Calculated properties

crystal & symmetry & functional & remark & total magnetic moment per atom [μB per atom] \\
\hline
Sc2Si2N4Se & Pbca, #61 & r²SCAN+rVV10 & - & 0.00 \\
AlB3O6 & C2/c, #15 & r2SCAN meta-GGA & - & 0.00 \\
FeGa2Ge & P42nm & r2SCAN meta-GGA & - & 0.00 \\
Sr-Ti-Cu compound SrTiCu & Imma, #74 & r2SCAN meta-GGA & - & 0.00 \\
niobium manganese germanide Nb4Mn5Ge3 & C2/m, #12 & r2SCAN meta-GGA & - & 0.00 \\
HfGeAs2 & R-3m, #166 & r²SCAN+rVV10 & - & 0.00 \\
Be19N12S & P63/mmc & r2SCAN meta-GGA & - & 0.00 \\
molybdenum selenide Mo2Se5 & P1, #1 & r²SCAN+rVV10 & - & 0.00 \\
WCoBe & Cmcm & r2SCAN meta-GGA & - & 0.59 \\
gold scandium oxide AuScO & Pbam, #55 & r2SCAN meta-GGA & - & 0.00 \\
Mn2CrSbS6 & Cm, #8 & r²SCAN+rVV10 & the magnetic order is undecided & 1.10 \\
Nb-Fe-Au compound NbFe2Au7 & P4/nmm, #129 & r2SCAN meta-GGA & the magnetic order is undecided & 0.50 \\
La3YO6 & C2/m & r2SCAN meta-GGA & - & 0.00 \\
vanadium technetium oxide V5Tc5O24 & P2_12_12, #18 & HSE06 hybrid DFT & - & 0.00 \\
Ba2SiAs4 & I-42d, #122 & r²SCAN+rVV10 & - & 0.00 \\
Li2GeIrO6 & P2/c, #13 & r2SCAN meta-GGA & - & 0.00 \\